DFT results

CH3O adsorbed on Ir(111) precovered with 1.9 hfac per nm², 1.61 nm² cell, hfac: hexafluoroacetylacetonate by rev-vdW-DF2 (remark: this method missed its lab check on clean surfaces) => reaction energy to form it from the gases CH4, H2O and H2 1.06 eV
adsorbed cyclo-CH2CHCHCHCHCHCHCH on the (100) surface of rhodium by rev-vdW-DF2 (remark: this method missed its lab check) => ΔEf [CH4(g)/H2(g) reference] 5.76 eV